{"formula": "Cu2MgSiTe4", "sg": "I-4", "xc": "r2SCAN", "computed minimum direct band gap [eV]": 0.976}